First-principles data

## Ti₆Co₅Ir (Immm)
MACE-MPA-0 (machine-learned potential) results
G_Hill: 40.58 GPa
Young's modulus (Voigt–Reuss–Hill average): 112.9 GPa
Voigt-Reuss-Hill Poisson ratio ν_VRH: 0.391
isotropic aggregate VP: 5.367 km s⁻¹
polycrystalline transverse sound velocity: 2.272 km s⁻¹
Debye temperature (elastic): 320.2 K

## SnPt₃S₄Se₄ (P3m1), at a pressure of 1 GPa
GFN1-xTB (tight binding) results
density of states within about 0.4 eV of the Fermi energy: 0.469 states/eV per atom